DFT results

Formula & Space group & Method & Result \\
\hline
Sn$_{3}$IrLa$_{3}$Ge$_{2}$ & P$\bar{6}$2m, no. 189 & PET-OMat-S (machine-learned potential) & C$_{11}$ 68.85 GPa; C$_{12}$ 81.60 GPa; C$_{13}$ 45.20 GPa; C$_{33}$ 122.5 GPa; C$_{44}$ 31.05 GPa \\
ordered InTe$_{0.5}$Se$_{0.5}$ & P$\bar{6}$m2, no. 187 & SevenNet-0+D3(BJ) (machine-learned potential) & bulk modulus B$_{0}$ 28 GPa \\